Computed values

Compound	Space group	Case	Theory	Calculated electronic band gap [eV]
Ru2CuO6	P4_2/mnm, tetragonal	-	PBEsol+DMFT	0.00
FeCoSi	P-62m	(10-10) surface, 15.2 Å film	HISS	0.00